Calculated properties

MACE-MPA-0 (machine-learned potential) gives MoMnFeAl (space group P4mm, no. 99) a volume of 12.8 Å³/atom.

MACE-MPA-0 (machine-learned potential) predicts that NbTi<sub>3</sub>C<sub>4</sub> (space group Pmmm, no. 47) has a lowest optical phonon at the zone centre (negative if imaginary) of 188.2 cm⁻¹.

DFT (r2SCAN) gives HfTa<sub>3</sub>Pt<sub>8</sub> (space group Immm, no. 71) (remark: doubtful: the cell and its end members may not have kept one structure) an energy of mixing from HfPt2 and TaPt2 in the I4/mmm structure of -13.83 meV/atom.

DFT (r2SCAN) predicts that AgCd<sub>2</sub>InS<sub>4</sub> (space group I-42m, no. 121) has a lowest optical phonon at the zone centre (negative if imaginary) of 42.05 cm⁻¹.

hybrid DFT (HSE06) gives ordered Mg<sub>0.5</sub>Zn<sub>0.5</sub>Se<sub>0.5</sub>Te<sub>0.5</sub> (space group R3m, no. 160) (+1.6% biaxial strain in the (0001) plane) a calculated smallest direct gap of 2.472 eV.

SevenNet-l3i5+D3(BJ) (machine-learned potential) gives ScSeCl (space group Pmmn) a lowest optical phonon at the zone centre (negative if imaginary) of 66.34 cm⁻¹.

DFT (r2SCAN) predicts that Mg<sub>2</sub>ZnPb<sub>3</sub>Se<sub>3</sub>Te<sub>3</sub> (space group P31m, no. 157) has a hole mass (harmonic mean over directions) of 0.512 m_e.

PET-OMat-S (machine-learned potential) gives Cs<sub>2</sub>HgCl (space group Cmcm, no. 63) an energy of formation of -1.16 eV/atom.